When the Σ35 (513)[11-2] symmetric tilt grain boundary in bcc Mo is calculated with GGA-PBEsol (remark: the same calculation in r2SCAN missed its lab check), the grain boundary energy per unit area is 2.215 J m⁻². When the Σ57 (227)[1-10] symmetric tilt grain boundary in CsCl-type NiAl is calculated with GGA-PBEsol (remark: not checked against measurements), the grain boundary energy per unit area is 1.168 J m⁻². When the (332)[1-10] symmetric tilt grain boundary in WSi2 with the C11b structure is calculated with GGA-PBEsol (remark: not checked against measurements), the grain boundary energy per unit area is 1.902 J m⁻². When the fcc Cu Σ17[001](410) symmetric tilt GB is calculated with r²SCAN (remark: this method missed its lab check), the grain boundary energy per unit area is 0.984 J m⁻² and the interface excess volume per area is 0.25 angstrom.